Formula & Case & Functional & Remark & Result \\
\hline
clean Mo(110) surface & reaction MoOCl4 → MoOCl3* + Cl* at a full inhibitor layer of pyridine (bound by pyridine → C5H4N* + ½ H2; 4.6 per nm²), less one molecule per cell,, 1.54 nm² slab cell, gas phase at 10 Pa & transition-state theory on r2SCAN+rVV10 & not checked against measurements; from a constrained structure, not a true saddle; the inhibitors move aside, over an unknown barrier; with estimated vibrations & common logarithm of the rate coefficient for the reverse process (per second) at 400 °C 11.9; log10 of the reaction probability per impingement at T = 400 °C 0.0 \\
TiN(111) with θ(O) = 1 at the next N sites and θ(H) = 1/3 on top of the O & reaction O-H* + HfCl4 → O-HfCl3* + HCl at a full inhibitor layer of trimethoxy(propyl)silane (bound by Si(nPr)(OMe)3 + H* → SiC5H13O2* + CH4O; 1.8 per nm²), 1.62 nm² slab cell, gas phase at 10 Pa & transition-state theory on rev-vdW-DF2//r2SCAN+rVV10 & not checked against measurements; an unconfirmed saddle; other bonds change too; with estimated vibrations & common logarithm of the rate coefficient for the reverse process (per second) at 250 °C 7.6 \\
clean W(110) surface & reaction MoO2Cl2 → MoOCl2* + O* at a full inhibitor layer of butylphosphonic acid (bound by BuPO3H2 → PC4H10O3* + ½ H2; 5.4 per nm²), 1.48 nm² slab cell, gas phase at 10 Pa & transition-state theory on optB88-vdW//r2SCAN+rVV10 & not checked against measurements; a higher saddle may lie on the way; from a constrained structure, not a true saddle; other bonds change too; the inhibitors move aside, over an unknown barrier; the top may be a constrained point on the way into the layer; with estimated vibrations & common logarithm of the rate coefficient for the reverse process (per second) at 400 °C 1.2 \\
amorphous SiO2 with 4.1 OH per nm² & reaction [C4H9O3P]H* + Hf(MeCp)2Me(OMe) → [C4H9O3P]Hf(MeCp)2(OMe)* + CH4 (Hf(MeCp)2Me(OMe) = methoxo(methyl)bis(methylcyclopentadienyl)hafnium) at a full inhibitor layer of butylphosphonic acid (bound by BuPO3H2 + OH* → PC4H10O3* + H2O; 3.4 per nm²), 1.45 nm² cell, gas at 10 Pa & transition-state theory on r2SCAN+rVV10 & not checked against measurements; a spectator ligand has slipped on or left its metal; from a constrained structure, not a true saddle; one patch of a glass that a learned potential made; the slab has a lower form; the top may be a constrained point on the way into the layer; with estimated vibrations & common logarithm of the rate coefficient for the reverse process (per second) at 250 °C -12.4 \\
clean Cu(111) surface & reaction HfCp(NMe2)3 → C11H22HfN3* + H* (by C-H scission; HfCp(NMe2)3 = (cyclopentadienyl)tris(dimethylamido)hafnium) at a full inhibitor layer of CF3COOH (bound by CF3COOH → C2O2F3* + ½ H2; 6.1 per nm²), 1.48 nm² slab cell, gas phase at 10 Pa & transition-state theory on rev-vdW-DF2//r2SCAN+rVV10 & not checked against measurements; a higher saddle may lie on the way; a surface atom is drawn up, over an unknown barrier; an unconfirmed saddle; the inhibitors move aside, over an unknown barrier; with estimated vibrations & common logarithm of the rate coefficient for the reverse process (per second) at 250 °C 8.5; log10 of the reaction probability per impingement at T = 250 °C -22.5 \\
hydroxylated (-111) surface of monoclinic ZrO2, with 4.5 bridging OH groups per nm² & reaction O-H* + RuO4 → O-RuO3(OH)*, 1.33 nm² slab cell, gas phase at 10 Pa & transition-state theory on r2SCAN+rVV10 & this method missed its lab check on sticking probabilities; other bonds change too & common logarithm of the rate coefficient for the reverse process (per second) at 250 °C 6.0 \\
a-HfO2 slab with 6.7 surface OH per nm² & reaction O-H* + MoF6 → O-MoF5* + HF (with that O pulled off the surface), 1.19 nm² slab cell, gas phase at 10 Pa & transition-state theory on rev-vdW-DF2//r2SCAN+rVV10 & this method missed its lab check on sticking probabilities; a higher saddle may lie on the way; a lower path may exist; one patch of a glass that a learned potential made; other bonds change too; with estimated vibrations & common logarithm of the rate coefficient for the reverse process (per second) at 250 °C 7.2; log10 of the reaction probability per impingement at T = 250 °C 0.0 \\
a-Al2O3 slab with 7.2 surface OH per nm² & reaction [C2H5O]* + MoCl5 → Cl* + [C2H5O]MoCl4 at a full inhibitor layer of ethanol (bound by EtOH + OH* → C2H5O* + H2O; 5.4 per nm²), 1.11 nm² slab cell, gas phase at 10 Pa & transition-state theory on HSE06-D3(BJ)//r2SCAN+rVV10 & not checked against measurements; from a constrained structure, not a true saddle; in the adsorbed product the ligand only bridges to the surface; one patch of a glass that a learned potential made; the slab has a lower form; with estimated vibrations & common logarithm of the rate coefficient for the reverse process (per second) at 400 °C 3.3 \\